Computed values

free-standing ZrO<sub>2</sub> slab (parent phase: tetragonal P42/nmc, orientation: (001), cation layers: 2), indexed on a 3.6 × 3.6 × 5.2 Å cell, in-plane lattice relaxed, with areas as cut, bare by r²SCAN+rVV10 (remark: not checked against measurements) -> cation interlayer distance d_1,2, counted from the surface and averaged over the two sides of the slab 2.415 Å